## monoclinic AgInTeSe in #9
r2SCAN+rVV10 results
C44: 19.3 GPa
C55: 19.0 GPa
C66: 8.1 GPa
C15: -1.1 GPa
C25: 1.0 GPa
C35: -0.5 GPa

## hexagonal Sr2Sn3O8 in #186
r2SCAN meta-GGA results
C11: 183 GPa
C12: 95.9 GPa
C13: 73.3 GPa
C33: 134 GPa
C44: 17.5 GPa

## ScMg3Ag2 in Pmc21
r2SCAN meta-GGA results
C44: 15.7 GPa
C55: 32.3 GPa
C66: 34.1 GPa

## orthorhombic YCuAu in #63
r2SCAN meta-GGA results
C11: 118 GPa
C12: 62.5 GPa
C13: 68.8 GPa
C22: 182 GPa
C23: 77.1 GPa
C33: 127 GPa

## tetragonal Pd12AuIn3 in #123
r2SCAN meta-GGA results
C11: 191 GPa
C12: 149 GPa
C13: 153 GPa
C33: 191 GPa
C44: 73.0 GPa
C66: 65.8 GPa

## triclinic C14H12CuN2O8S2 in #2
r2SCAN+rVV10 results
C24: 0.8 GPa
C25: -2.9 GPa
C26: 3.5 GPa
C34: -0.8 GPa
C35: -7.2 GPa
C36: 1.2 GPa

## C12H17ClN2OS in P-1
r2SCAN+rVV10 results
C24: -0.8 GPa
C25: 0.6 GPa
C26: 3.7 GPa
C34: -4.6 GPa
C35: 0.1 GPa
C36: 1.6 GPa

## orthorhombic Cu2HgSnTe2S2 in #42
r2SCAN+rVV10 results
C44: 18.6 GPa
C55: 28.0 GPa
C66: 12.0 GPa

## trigonal BiS in #164
r2SCAN+rVV10 results
C11: 87.0 GPa
C12: 33.2 GPa
C13: 25.1 GPa
C33: 30.8 GPa
C44: 19.1 GPa
C14: 10.2 GPa

## tetragonal Cu4TiSe4 in #121
r2SCAN meta-GGA results
C11: 106 GPa
C12: 47.3 GPa
C13: 53.2 GPa
C33: 102 GPa
C44: 34.8 GPa
C66: 42.0 GPa

## manaksite (KNaMnSi4O10)
r2SCAN+U results
C45: -2.4 GPa
C46: 0.7 GPa
C56: 2.6 GPa

## orthorhombic Sr3AgFe2O8 in #25
r2SCAN+U results
C44: 33.2 GPa
C55: 80.5 GPa
C66: 84.2 GPa

## orthorhombic Ba4P3 in #55
r2SCAN+rVV10 results
C44: 17.9 GPa
C55: 18.6 GPa
C66: 19.3 GPa

## CsLi2(OH)3 in P21/m
r2SCAN meta-GGA results
C44: 17.1 GPa
C55: 14.9 GPa
C66: 18.3 GPa
C15: 8.2 GPa
C25: -0.6 GPa
C35: -0.4 GPa

## tetragonal TaPd5Al2 in #139
r2SCAN meta-GGA results
C11: 263 GPa
C12: 157 GPa
C13: 172 GPa
C33: 249 GPa
C44: 110 GPa
C66: 94.7 GPa

## triclinic (C4H4N2)(C2I2F4) in #2
r2SCAN+rVV10 results
C11: 24.9 GPa
C12: 13.6 GPa
C13: 8.4 GPa
C22: 22.1 GPa
C23: 10.4 GPa
C33: 18.0 GPa